Simulation summary

| Compound | System | Theory | QTAIM charge of a single Al atom 3.6 Å away from the defect centre [e] |
|---|---|---|---|
| corundum (Al2O3) | Zn_{Al} defect, charge -1 | DFT-r2SCAN | 2.52 |